Computed values

Cd$_{3}$Hg$_{2}$SeTe$_{4}$ [I$\bar{4}$m2, No. 119]; r2SCAN+rVV10; formation energy: -0.37 eV/atom
Sr2Cu2Ga [Immm]; HSE (remark: doubtful: it includes the strain energy of another functional's geometry); formation energy: -0.20 eV/atom
TaPdGe [P6$_{3}$mc, No. 186]; GGA-PBEsol; formation energy: -0.33 eV/atom
Au2MgSiTe4 [I-4]; HSE; formation energy: -0.31 eV/atom
Li$_{2}$MgC$_{2}$O$_{6}$ [R$\bar{3}$m, No. 166]; MACE-MPA-0 (machine-learned potential); formation energy: -2.01 eV/atom
Al4PAs3 [P-4m2]; GGA-PBEsol; formation energy: -0.47 eV/atom
Sc$_{4}$AlGa$_{3}$ [Cm, No. 8]; PET-OMat-S (machine-learned potential); formation energy: -0.54 eV/atom
Ga$_{2}$BiSbO$_{8}$ [Immm, No. 71]; HSE; formation energy: -1.45 eV/atom
W3Zn2CdIn6 [Fmmm]; GGA-PBEsol; formation energy: 0.42 eV/atom
NaAgSe [F-43m]; r²SCAN; formation energy: -0.70 eV/atom
K4GaI5 [I4]; DFT-LDA (remark: doubtful: it includes the strain energy of another functional's geometry); formation energy: -1.49 eV/atom
Ba2TiNbO6 [Fm-3m]; MACE-MPA-0 (machine-learned potential); formation energy: -3.09 eV/atom
BaRaTe$_{6}$ [P$\bar{4}$, No. 81]; GGA-PBEsol; formation energy: -0.89 eV/atom
Ba$_{2}$CrNbO$_{6}$ [Fm$\bar{3}$m, No. 225]; MS1 (remark: not the ground state); formation energy: -2.92 eV/atom
Mo$_{2}$IrAl$_{9}$ [P312, No. 149]; MS-PBEl; formation energy: -0.30 eV/atom
B$_{3}$As$_{2}$Sb [P$\bar{4}$m2, No. 115]; PET-MAD-S 1.6 (machine-learned potential); formation energy: 0.07 eV/atom